DFT results

Formula	Symmetry	Case	Method	Result
PdAu5Cu4	Cmmm	-	DFT (r2SCAN)	bulk modulus B<sub>0</sub> 159 GPa
SnZn2Sb2	I4cm	(100) surface, 4.2 Å film	DFT (r2SCAN)	workfunction 4.5 eV
SnGeBi<sub>2</sub>Te<sub>5</sub>	R3m, no. 160	-	r²SCAN+rVV10	cell parameter a 4.327 Å; c 54.96 Å
Mg5Y	R32	(10-10) surface, 8.0 Å film	vdW-DF-C09	density of states within about 0.2 eV of the Fermi energy 0.777 states/eV per atom